First-principles data

1. BaPtGa4 in Cmcm: DFT-r2SCAN ω<sub>p</sub> 4.48 eV, √⟨v_F²⟩ 7.10 ×10⁵ m/s, figure of merit ρ<sub>0λ</sub> 18.3 ×10⁻¹⁶ Ω m², ħω_p,min 3.32 eV, max. plasma freq. 5.52 eV, ρ × λ (best axis) 12.0 ×10⁻¹⁶ Ω m²